Compound; System; Functional; Remark; E_elec(products) − E_elec(reactants) [eV]; Gibbs free energy of reaction at 200 °C and 1 bar partial pressure of each gas [eV]; Gibbs free energy of reaction at 300 °C and 1 bar partial pressure of each gas [eV]; Gibbs free energy of reaction at 400 °C and 1 bar partial pressure of each gas [eV]
reaction 6 Mo(s) + Si2H6(g) → 2 Mo3Si(s) + 3 H2(g); -; RPBE//rev-vdW-DF2; not checked against measurements; -2.61; -3.56; -3.74; -3.92
the reaction Ni(CO)4(g) + 2 SiH2I2(g) → NiSi2(s) + 4 CO(g) + 2 H2(g) + 2 I2(g); -; r2SCAN+rVV10//rev-vdW-DF2; this method missed its lab check, putting depositions too far uphill; 4.53; 1.39; 0.79; 0.20
reaction Ir(EtCp)(cod)(g) + 3/2 Al(CH3)2Cl(g) → IrAl(s) + 1/2 AlCl3(g) + cyclo[C(CCH2)CHCHCHCH](g) + 4 C2H4(g) + 1/4 C2H2(g) + 5/2 CH3(g); cod: 1,5-cyclooctadiene; rev-vdW-DF2; this method missed its lab check, putting depositions too far uphill; 7.91; 2.83; 1.90; 0.98
the reaction 2 Ta(CH3O)5(g) + 11 [Al(CH3)2Cl]2(g) → Ta2Al(s) + 10 Al(CH3O)(CH3)2(g) + 11 Al(CH3)Cl2(g) + 13 CH3(g); -; RPBE//rev-vdW-DF2; this method missed its lab check, putting depositions too far uphill; 32.43; 13.87; 10.43; 7.02
reaction TiCl4(g) + 1/2 Si2Cl6(g) + 7/2 H2(g) → TiSi(s) + 7 HCl(g); -; rev-vdW-DF2; this method missed its lab check, putting depositions too far uphill; 5.42; 4.02; 3.73; 3.44
reaction 3 Ir(acac)3(g) + 5 SiH3N(CH3)2(g) → Ir3Si5(s) + 9 CH3CHCH2(g) + 9 CH2CO(g) + 1/4 C2H4(g) + 9/2 CO2(g) + 5 HCN(g) + 15 H2(g); acac: acetylacetonate; r2SCAN+rVV10//rev-vdW-DF2; this method missed its lab check, putting depositions too far uphill; 22.77; -6.06; -11.23; -16.39
reaction TaCl5(g) + 3/2 [AlCl3]2(g) + 7 H2(g) → Al3Ta(s) + 14 HCl(g); -; optB88-vdW//rev-vdW-DF2; this method missed its lab check, putting depositions too far uphill; 14.83; 11.65; 11.00; 10.35
the reaction 1/2 [RhCl(PF3)2]2(g) + 1/4 N2H4(g) → Rh(s) + 2 PF3(g) + 1/4 N2(g) + HCl(g); -; optB88-vdW//rev-vdW-DF2; this method missed its lab check, putting depositions too far uphill; 1.05; -1.05; -1.43; -1.81
the reaction 4 MoOCl3(g) + 8 HCOOH(g) → Mo(s) + 3 MoCl4(g) + 8 CO2(g) + 4 H2(g) + 4 H2O(g); -; RPBE//rev-vdW-DF2; this method missed its lab check, putting depositions too far uphill; -0.43; -4.71; -5.43; -6.16
reaction MoOCl4(g) + 2 SiCl4(g) + 7 H2(g) → MoSi2(s) + 12 HCl(g) + H2O(g); -; RPBE//rev-vdW-DF2; this method missed its lab check, putting depositions too far uphill; 4.78; 2.60; 2.10; 1.62
reaction 2 IrAl(s) + IrF6(g) → 2 AlF3(s) + 3 Ir(s); -; optB88-vdW//rev-vdW-DF2; this method missed its lab check, putting depositions too far uphill; -16.02; -14.84; -14.62; -14.39
reaction Ta((CH3)3CN)(N(CH3)2)3(g) + 4 SiH3Cl(g) → TaSi2(s) + CH3C(CH2)CH3(g) + 2 CH3NCH2(g) + 2 SiCl2(g) + 2 HCN(g) + 19/2 H2(g); -; optB88-vdW//rev-vdW-DF2; this method missed its lab check, putting depositions too far uphill; 9.45; 0.75; -0.78; -2.32
reaction 2 Ni(tmeda)Cl2(g) + 8/7 SiH3CH3(g) → Ni2Si(s) + 2 tmeda(g) + 1/7 SiCl4(g) + 8/7 CH3(g) + 24/7 HCl(g); tmeda: tetramethylethylenediamine; RPBE//rev-vdW-DF2; this method missed its lab check, putting depositions too far uphill; 1.03; -2.00; -2.55; -3.11
reaction 2 [IrCl3]2(g) + 18 SiH2I2(g) → Ir4Si5(s) + 9 SiI4(g) + 4 SiHCl3(g) + 16 H2(g); -; rev-vdW-DF2; this method missed its lab check, putting depositions too far uphill; -24.07; -27.32; -27.89; -28.50
reaction 2 Ru(EtCp)2(g) + 3 SiH4(g) → Ru2Si3(s) + 8/3 cyclo[C(CHCH3)CHCHCHCH](g) + 8/3 C2H4(g) + 4 CH4(g); -; r2SCAN+rVV10//rev-vdW-DF2; this method missed its lab check, putting depositions too far uphill; -3.49; -6.59; -7.32; -8.03
reaction Co(tmeda)Cl2(g) + 3 SiH4(g) → CoSi2(s) + tmeda(g) + SiCl2(g) + 6 H2(g); tmeda: tetramethylethylenediamine; r2SCAN+rVV10//rev-vdW-DF2; this method missed its lab check, putting depositions too far uphill; -0.06; -2.53; -2.98; -3.44